Calculated properties

the reaction SiH$_3$N(CH$_3$)$_2$* → SiH$_2$N(CH$_3$)$_2$* + H* on Si-terminated IrSi(011) (axes b < a < c) precovered with 5.1 F per nm² (lateral cell area: 1.57 nm²) was studied in RPBE//rev-vdW-DF2 (remark: only an estimate, as no saddle converged; the clean surface's value is doubtful), where its transition-state destabilization relative to the clean surface, both energies referenced to the gas (positive = less stable) equals 0.31 eV.

An Al atom (bonded to 2 C and Cl, and to O of the surface) of intact adsorbed AlMe2Cl on hydroxyl-covered anatase TiO$_2$(001) with a terminal OH density of 4.7 × 10¹⁴ cm⁻² (adsorbed at a surface density of 0.78 × 10¹⁴ per cm²) was studied in PBEsol ΔSCF on r2SCAN+rVV10 geometries (remark: not checked against measurements; the real surface's full reconstruction is left out; at best metastable, as a reacted form is lower), where its Al 2p3/2 binding energy shift relative to Al bonded to 2 C and Cl in gas-phase AlMe2Cl equals -2.15 eV.

N substituting for S in Ge4 S3 Se1 (#2) (chemically ordered alloy, 2i site, 3 Ge neighbors, mean bond length 2.44 Å) was studied in r2SCAN+rVV10 with HSE06 band edges + a polaron self-interaction correction (remark: may be too deep; this method missed its lab check), where its (0/1-) CTL above the VBM equals 0.22 eV and its (0/1-) CTL below the CBM equals 1.40 eV.

an upper-layer-shifted SnSSe/SnSe$_2$ bilayer, 1/6 of the long diagonal from AbC CaB, with SnSSe on top ordered Se-Sn-S from the bottom (site labels read bottom to top with capitals for anions, layers strained to one common lattice, AbC AbC stacking at 1/3) was studied in r2SCAN+rVV10 (remark: not checked against measurements), where its E − E(AbC AbC) equals 51.60 meV per unit cell, its interlayer distance between facing atomic planes equals 3.575 Å and its electrostatic potential jump from the vacuum below to the vacuum above equals -296.8 mV.

Within DFT (r2SCAN), a Ga atom (neighbours O at 1.84, 1.87, 1.88 and 1.88 Å; nearest metal Zn at 2.87 Å; 2.49 Å from the defect) at interstitial H (charge +1; as a hydroxyl; nearest metals Zn at 2.3 Å, Zn at 2.4 Å, Ga at 2.5 Å, Zn at 2.8 Å and Zn at 3.0 Å) in amorphous gallium-zinc oxide (1:2 Ga:Zn) (remark: such values missed their lab check; a learned potential made the glass; the sign means little, as η is near 1) is found to have a quadrupole interaction constant C_Q of the ⁷¹Ga nucleus of -13.0 MHz and an asymmetry parameter η of the electric field gradient tensor of 0.99.

Within RPBE on r2SCAN geometries, Mg diffusion by exchange with a vacancy in dinickel silicide (#62) (at a Ni lattice site with a paired Ni vacancy, cell axes ordered b < a < c) (remark: not checked against measurements) is found to have a solute–vacancy binding enthalpy at 0 K (positive when the pair is bound) of 0.27 eV.

Interstitial Ti in rutile GeO2 (P42/mnm) (with the pure elements as reservoirs) was studied in hybrid DFT (HSE06) (remark: a lower state may be missing; a hybrid suits this metal reservoir poorly; not checked against measurements), where its formation energy (E$_F$ = E$_g$/2) equals -1.67 eV, its stable charge state q at midgap E$_F$ equals 4 e, its defect formation energy at the valence band maximum (q = +4) equals -9.22 eV and its defect formation energy at the valence band maximum (q = +2) equals -4.53 eV.

Within DFT (r2SCAN), tantalum(III) nitride (#189) (ε phase, (01-10)[0001] shear, other stress components relaxed) is found to have a small-strain shear modulus of 204 GPa.

a bilayer of GaSe-type Ga2SSe (S-Ga-Ga-Se from the bottom) on HfS2 sliding from AbC AbbA to AbC BccB stacking (site order bottom to top, uppercase = anion, coherently strained layers) was studied in HSE06-D3(BJ) on r2SCAN+rVV10 geometries (remark: not checked against measurements), where its Δ(V$_{vac}$,top − V$_{vac}$,bottom) equals -1.7 mV and its reversible 2D polarisation P$_⊥$ (half the absolute change in perpendicular dipole moment per unit area) equals 0.008 pC/m.

Within DFT-LDA, a bilayer of GaSe-type GaInS2 (S-Ga-In-S from the bottom) on HfSe2 in AbC BaaB stacking (sites lettered from the bottom, anions in capitals, strained to a common lattice) (remark: not checked against measurements) is found to have a vacuum-aligned VBM (upper-side vacuum) of -5.992 eV and a CBM vs. vacuum (top surface) of -5.747 eV.

A freestanding NW (wire axis ∥ [100], D = 0.58 nm) of platinum dialuminide (#225) (periodic Al$_6$Pt$_3$ cell of 9 atoms, current parallel to the wire, at 300 K) was studied in PBEsol on rescaled r2SCAN geometries (remark: not checked against measurements), where its Sharvin conductance at a Fermi-level offset of -0.2 eV equals 1.63 G₀, its Sharvin conductance at a Fermi-level offset of -0.1 eV equals 0.0949 G₀, its Sharvin conductance at a Fermi-level offset of +0.1 eV equals 0.168 G₀ and its Sharvin conductance at a Fermi-level offset of +0.2 eV equals 2.12 G₀.

atomic H adsorbed on Mo(110) precovered with 1.7 PhMe per nm² (lateral cell area: 1.75 nm²) was studied in r2SCAN+rVV10//rev-vdW-DF2 (remark: the same calculation in rev-vdW-DF2 missed its lab check on clean surfaces; the search may have missed a lower arrangement of the layer), where its ΔE$_f$ (vs. H$_2$(g)) equals -0.82 eV.

Within binary-encounter-Bethe (BEB) theory on G0W0 levels//ωB97X-D3(BJ), gaseous EtC≡CEt (name: 3-hexyne) (remark: not checked against measurements) is found to have a Maxwell-averaged electron ionisation rate coefficient ⟨σv⟩ at T$_e$ = 2 eV of 3.9e-16 m³/s, a Maxwell-averaged electron ionisation rate coefficient ⟨σv⟩ at T$_e$ = 3 eV of 3.1e-15 m³/s, a Maxwell-averaged electron ionisation rate coefficient ⟨σv⟩ at T$_e$ = 5 eV of 2.1e-14 m³/s and a Maxwell-averaged electron ionisation rate coefficient ⟨σv⟩ at T$_e$ = 10 eV of 1.1e-13 m³/s.

A defect pair of Ga substituting for Mg and Li substituting for Mg in magnesium monoxide (#225) (charge -1, spin 1/2, about C2v symmetry, nucleus: Mg with 6 O at 2.05 to 2.11 Å, 4.23 Å from the atom with the most spin, mean of 2 alike) was studied in hybrid DFT (HSE06) (remark: this charge is never the stable one; the isotropic part lacks core polarization), where its isotropic part of the ²⁵Mg hyperfine tensor equals -6.91 MHz and its b(²⁵Mg) = (A∥ − a)/2 equals -0.32 MHz.

Hf$_{0.5}$Zr$_{0.5}$O$_2$ (polar orthorhombic Pca2₁) doped with Sc on 12.5% of the cation sublattice and charge-balanced by vacancies on 3.12% of O sites ((111)-oriented film at 0% epitaxial strain, biaxial, one Hf$_{14}$Zr$_{14}$Sc$_4$O$_{62}$ special quasirandom structure, uniform switching through the Pbcm phase, oxygen ions passing through the cation planes) was studied in r2SCAN+rVV10 (remark: this method missed its lab check; real films switch at far lower fields), where its intrinsic E$_c$ from the steepest slope of the path (forward) equals 19.9 MV/cm and its homogeneous-switching coercive field from the path's steepest slope, backward equals 18.0 MV/cm.

H interstitial near the Si(001) interface with SiO$_2$ (0.5 Å into Si from interface 1, 1 O bond(s) at q = +1, 1 Si bond(s) at q = -1) was studied in hybrid DFT (HSE06) (remark: one site in one model; its depth differs with its charge; this method missed its lab check; includes rebonding), where its vertical (Franck–Condon) transition level from charge state 0 to -1, above E$_V$ of Si equals 1.29 eV, its structural relaxation energy after vertical charging, q = 0 to q = -1 equals 0.45 eV and its mass-weighted structural difference between the equilibrium geometries in charge states 0 and -1 equals 7.0 amu^½ Å.

O-deficient t-ZrO$_2$ (P42/nmc) with 3.12% of O sites vacant and uncompensated (sharing the in-plane lattice of the polar phase's (111) film at -2% biaxial strain, in the orientation where its own energy is lowest, Zr$_{32}$O$_{62}$ computational cell) was studied in r2SCAN+rVV10 (remark: not checked against measurements), where its theoretical band gap (counting any defect levels) equals 1.29 eV.

Au diffusion by exchange with a vacancy in ruthenium monosilicide (#221) (substituting for Ru, as a complex with a vacant Ru site) was studied in PBEsol on r2SCAN geometries (remark: not checked against measurements; may not be converged with the cell's size), where its solute–vacancy binding enthalpy at 0 K (positive when the pair is bound) equals 0.52 eV.

The reaction H2S(g) → SH* + H* (dissociative adsorption; SH goes to the In atom and H to the As atom) at a threefold atom at the trench's edge and the dimer atom that it bears (bare In and bare As) on adsorbate-free InAs(001)-β2(2×4) (lateral cell area of 2.96 nm²) was studied in r2SCAN+rVV10, where its d(S-In) of the new bond, product equals 2.44 Å and its d(H-As) of the new bond, product equals 1.51 Å.

Within HSE06 ΔSCF on r2SCAN+rVV10 geometries, a C atom (bonded to 3 H and C; one of 4 alike) of intact adsorbed Zr(NEtMe)4 on clean m-ZrO$_2$(-111) (adsorbed at a surface density of 0.75 × 10¹⁴ per cm²) (remark: its lab check passed, but had no case like this) is found to have a C 1s binding energy (referenced to the vacuum level of the adsorbate-free surface, calibrated to one measured line) of 289.74 eV.

A free-standing (111) nanofilm (thickness 1.13 nm) of platinum (#225) (5 atomic layers thick, top surface covered by an ordered fluorine overlayer at 7.5 atoms nm⁻², T = 300 K, current ∥ [1-21]) was studied in r2SCAN on rescaled PBEsol geometries (remark: not checked against measurements), where its ballistic conductance per unit width equals 22.2 G₀/nm, its G$_{ballistic}$/A equals 1.51 ×10¹⁵ S/m², its Sharvin conductance per unit area relative to the bulk value equals 0.733, its conductivity relative to bulk at the same constant relaxation time equals 0.500 and its ballistic conductance normalised by that of the bare film for the same transport direction equals 0.849.

the reactant complex (RC) of the protolysis In(CH$_3$)$_3$(g) + CH$_3$SH(g) → In(CH$_3$S)(CH$_3$)$_2$(g) + CH$_4$(g) (singlet spin state) was studied in r2SCAN-D4//ωB97X-D3(BJ) (remark: not checked against measurements), where its 298 K enthalpy referenced to the isolated reactants equals -43.6 kJ/mol.

Within RPBE on rescaled r2SCAN geometries, a free-standing (010) nanofilm (thickness 0.93 nm) of rhodium monosilicide (#62) (6-layer slab) (remark: not checked against measurements) is found to have an excess energy with respect to bulk at 0 K of 0.286 eV per atom and an excess energy per unit nominal surface area at 0 K of 1.52 J/m².

An O atom (neighbours Zn at 1.96 Å (which has 4 O), Zn at 1.98 Å (4 O), Zn at 2.06 Å (5 O), In at 2.23 Å (6 O)) in amorphous In-Zn oxide (In:Zn = 1:5) (defect-free, quenched sample 3, 1 eV broadening, energy scale calibrated to ZnO's measured peak) was studied in r2SCAN with half a core hole (remark: such values missed their lab check; a learned potential made the glass), where its O K-edge XANES onset energy at σ = 0.25 Mb equals 531.65 eV, its intensity-weighted mean energy of the O K-edge absorption (528–548 eV) equals 538.52 eV, its E$_{peak}$ (O K-edge XAS, peak 1 of 2) equals 534.1 eV and its absorption peak position E$_{peak}$ at the O K edge (peak 2 of 2) equals 536.6 eV.